DFT results

Rh2TeSeBr2 in Cm
functional: r2SCAN+rVV10 shifted to the HSE06 gap
refractive index extrapolated to infinite wavelength: 3.17
optical permittivity ε_opt: 10.1
index of refraction at 589 nm: 4.13
birefringence in the long-wavelength limit: 0.453
optical anisotropy Δn (589 nm): 0.719
energy at which direct absorption first reaches 1 per micrometre: 1.80 eV